Calculated properties

compound & symmetry & theory & remark & result \\
\hline
Sr₃SiO₅ & I4/mcm, no. 140 & r2SCAN meta-GGA & - & elastic constant (C11) 150 GPa; elastic constant (C12) 49.7 GPa; elastic constant (C13) 73.4 GPa; elastic constant (C33) 174 GPa; elastic constant (C44) 71.2 GPa; elastic constant (C66) 55.4 GPa \\
LaThN₂I & P2₁/m, no. 11 & r2SCAN+rVV10 & - & elastic constant (C11) 64.1 GPa; elastic constant (C12) 25.8 GPa; elastic constant (C13) 35.6 GPa; elastic constant (C22) 116 GPa; elastic constant (C23) 47.6 GPa; elastic constant (C33) 107 GPa \\
Bi₂O₂(SO₄) & C2/c, no. 15 & r2SCAN meta-GGA & - & elastic constant (C46) -4.4 GPa \\
Hf₃Se₄ & C2/m, no. 12 & r2SCAN meta-GGA & - & elastic constant (C44) 39.6 GPa; elastic constant (C55) 35.6 GPa; elastic constant (C66) 65.9 GPa; elastic constant (C15) -20.1 GPa; elastic constant (C25) 4.6 GPa; elastic constant (C35) 10.1 GPa \\
ScFe₆Ga₆ & Immm, no. 71 & r2SCAN meta-GGA & - & elastic constant (C44) 49.8 GPa; elastic constant (C55) 81.1 GPa; elastic constant (C66) 54.2 GPa \\
Ca₆Bi₃O₂ & I4/mmm, no. 139 & r2SCAN+rVV10 & - & elastic constant (C11) 68.4 GPa; elastic constant (C12) 52.9 GPa; elastic constant (C13) 29.2 GPa; elastic constant (C33) 86.7 GPa; elastic constant (C44) 21.0 GPa; elastic constant (C66) 47.8 GPa \\
CaAlPO & Pmc2₁, no. 26 & r2SCAN meta-GGA & elastically unstable & elastic constant (C11) 134 GPa; elastic constant (C12) 70.3 GPa; elastic constant (C13) 20.4 GPa; elastic constant (C22) 98.7 GPa; elastic constant (C23) 40.0 GPa; elastic constant (C33) 204 GPa \\
Y₈MgNi₂Al & Imm2, no. 44 & r2SCAN meta-GGA & - & elastic constant (C11) 89.9 GPa; elastic constant (C12) 36.5 GPa; elastic constant (C13) 42.9 GPa; elastic constant (C22) 87.6 GPa; elastic constant (C23) 41.3 GPa; elastic constant (C33) 86.2 GPa \\